Task: estimate the r2SCAN meta-GGA result for the (101̄1) surface of yuanjiangite (SnAu).
Answer: electron work function 4.5 eV

Task: estimate the r2SCAN meta-GGA result for the (10-10) surface of Ru3Rh (P63/mmc).
Answer: electron work function 4.9 eV

Q: What does r2SCAN meta-GGA give for the (114) surface of Ni₂La₃B₂N₃ (I4/mmm) (no spin)?
A: The electron work function is 2.2 eV.

Task: estimate the r2SCAN+rVV10 result for the (021) surface of Bi₂Sr (Cmcm).
Answer: electron work function 4.1 eV